DD-RSH-CAM run on yttrium fluoroselenide (YSeF) in No. 129, neutral Va_Y, 24-atom cell finished: calculated gap between filled and empty levels = 0.000 eV
HSEsol+SOC run on stannite copper zinc germanium selenide in No. 121, Sn_Se, 1 in 16 finished: calculated gap between filled and empty levels = 0.076 eV
rVV10 run on SrBi₂O₄ in No. 12, Rh_Bi (site 2 of 2), 1 in 8 finished: calculated gap between filled and empty levels = 0.495 eV
HSE06 run on MgMoF6 in P-31c, V substituting for Mo, 1 in 6 finished: calculated gap between filled and empty levels = 1.738 eV, net spin moment of the cell = 11 μB, largest spin moment on one atom = 1.295 μB